Simulation summary

| Crystal | Space group | Method | Result |
|---|---|---|---|
| C16H12F3NO3 | P-1 | r2SCAN+rVV10 | N 2p PDOS per atom integrated over occupied states 3.5; centroid of the occupied N 2p PDOS (E_VBM = 0) -6.49 eV; F 2p PDOS per atom integrated over occupied states 5.1; centroid of the occupied F 2p PDOS (E_VBM = 0) -5.77 eV |
| Ag4TeS | C2/c | r2SCAN | αs (opaque sample) 67 %; light transmittance τv of a 10 nm layer 45 %; hyperbolic spectral bandwidth Δ(ħω) 0.00 eV; average interband ε₂ between 800 and 2500 nm 4.2 |